Simulation summary

At the BEEF-vdW level, a (001) slab of NiCu2Sn4 (C2/m) (15.4-Å-thick slab) shows a DOS within ~0.2 eV of EF of 0.401 states/eV per atom. According to r2SCAN, La4Zn8In3Ga (Fmm2) has a mean interatomic distance between gallium and its 4 nearest neighbouring atoms of 2.723 angstrom. According to PET-OMat-S (machine-learned potential), a (010) slab of WRhPt3Ni (Cmcm) (14.0-Å-thick slab) has a surface energy of 1.4 J/m². According to r2SCAN, neutral Mn(Pd) (site 2 of 4) in MnPd9Ga2 (P4/mmm) (simulation box of 48 atoms) (remark: not the ground state) has a DOS within ~0.4 eV of EF of 0.657 states/eV per atom, a spin polarisation in the vicinity of the Fermi level of 1.31 %, a total spin magnetic moment of the cell of 23.16 μB and a largest on-site spin moment of 4.199 μB.